Task: estimate the DFT-r2SCAN result for tetragonal WMo₂Tc₃Al intermetallic [P4/mmm, No. 123].
Answer: volumetric mass density 11.11 g cm⁻³, ΔE vs. competing phases 27 meV per atom, cohesive energy (E_coh) 6.13 eV atom⁻¹ and density of states at the Fermi level 0.44 per eV per atom

Q: What does r2SCAN+rVV10 give for orthorhombic BrHgI [Cmc2₁, No. 36]?
A: The volumetric mass density is 6.35 g cm⁻³, the ΔE vs. competing phases is 7 meV per atom and the cohesive energy (E_coh) is 1.66 eV atom⁻¹.

Task: estimate the r2SCAN+rVV10 result for tetragonal magnesium aluminum vanadium nitride (Mg₂AlVN₄) [I4̄, No. 82].
Answer: volumetric mass density 3.28 g cm⁻³, ΔE vs. competing phases 42 meV per atom and cohesive energy (E_coh) 5.21 eV atom⁻¹

Task: estimate the DFT-r2SCAN result for monoclinic AsGeO₂Sc₂ [P2₁/m, No. 11].
Answer: volumetric mass density 4.77 g cm⁻³, cohesive energy (E_coh) 5.75 eV atom⁻¹ and density of states at the Fermi level 0.156 per eV per atom

Task: estimate the DFT-r2SCAN result for SrSb2Te10 [C2221].
Answer: volumetric mass density 5.46 g cm⁻³, ΔE vs. competing phases 109 meV per atom and cohesive energy (E_coh) 2.53 eV atom⁻¹

Q: What does r2SCAN+rVV10 give for monoclinic cesium tin telluride (Cs₂SnTe₄) [C2, No. 5]?
A: The volumetric mass density is 4.47 g cm⁻³, the ΔE vs. competing phases is 103 meV per atom and the cohesive energy (E_coh) is 2.82 eV atom⁻¹.
Measurements on Cs2SnTe4 (orthorhombic) find a density of 5.04 g/cm³ (single crystal, calculated from lattice parameters, X-ray).

Q: What does DFT-r2SCAN give for orthorhombic AsCdGaS [Pmm2, No. 25]?
A: The volumetric mass density is 5.01 g cm⁻³, the ΔE vs. competing phases is 19 meV per atom and the cohesive energy (E_coh) is 3.05 eV atom⁻¹.

Task: estimate the DFT-r2SCAN result for orthorhombic In₃KMg₃Na₂Pb₃Se₁₂ [I222, No. 23].
Answer: volumetric mass density 5.67 g cm⁻³, ΔE vs. competing phases 93 meV per atom and cohesive energy (E_coh) 3.22 eV atom⁻¹

Task: estimate the DFT-r2SCAN result for Fe3Ge [Pm-3m].
Answer: volumetric mass density 8.11 g cm⁻³, ΔE vs. competing phases -18 meV per atom and density of states at the Fermi level 0.35 per eV per atom

Task: estimate the r2SCAN+rVV10 result for tetragonal AgBr₄Cl₂Cs₂Ga [I4/mmm, No. 139].
Answer: volumetric mass density 4.69 g cm⁻³, ΔE vs. competing phases 44 meV per atom and cohesive energy (E_coh) 3.07 eV atom⁻¹

Task: estimate the DFT-r2SCAN result for Ta5W8Cu [P4/mmm].
Answer: volumetric mass density 17.76 g cm⁻³, ΔE vs. competing phases 54 meV per atom, cohesive energy (E_coh) 7.73 eV atom⁻¹ and density of states at the Fermi level 0.48 per eV per atom

Q: What does DFT-r2SCAN give for orthorhombic thorium osmium antimonide (ThOsSb₃) [Pbcm, No. 57]?
A: The volumetric mass density is 10.50 g cm⁻³, the cohesive energy (E_coh) is 4.83 eV atom⁻¹ and the density of states at the Fermi level is 0.48 per eV per atom.